DFT results

r2SCAN predicts that a Co15Mn2Th2(11-20) slab in R-3m, no. 166 has an E_surf of 2.08 J/m2. r2SCAN gives an InCuCe(30-31) slab in P-62m, no. 189 an E_surf of 1.11 J/m2. r2SCAN predicts that a Rh3Mn(100) slab in Pm-3m, no. 221 has an E_surf of 2.42 J/m2. r2SCAN predicts that the (201) surface of ZrNiZn4 in Pmma (no spin) has an E_surf of 1.59 J/m2. r2SCAN predicts that the (111) surface of Ti3Zn3C in Fd-3m has an E_surf of 1.98 J/m2. r2SCAN gives a MnZn3S4(114) slab in P-4m2, no. 115 an E_surf of 0.57 J/m2. r2SCAN gives an Au3SrGe(201) slab in P4/nmm, no. 129 an E_surf of 0.62 J/m2. r2SCAN gives the (010) surface of Y3MgN in Imma an E_surf of 1.05 J/m2. r2SCAN+rVV10 predicts that a C4H4N2(102) slab in Pnnm, no. 58 has an E_surf of 0.17 J/m2. r2SCAN predicts that the (101) surface of TaCo2Al5 in I4/mmm (no spin) has an E_surf of 2.33 J/m2. r2SCAN predicts that an Ag3SrSb2(20-1) slab in C2/m, no. 12 has an E_surf of 0.45 J/m2. r2SCAN gives the (10-1) surface of Ga2Se5 in C2 an E_surf of 0.05 J/m2. r2SCAN gives a Fe2AcH6(10-10) slab in P6/mmm, no. 191 an E_surf of 1.16 J/m2. r2SCAN predicts that an YSb3Te6(001) slab in P21/m, no. 11 has an E_surf of 0.13 J/m2. r2SCAN predicts that the (001) surface of Cs3Te22 in I4/m has an E_surf of 0.13 J/m2. r2SCAN+rVV10 gives the (21-34) surface of InSbSe2 in R-3m (remark: perhaps lowered by a distortion) an E_surf of 0.34 J/m2.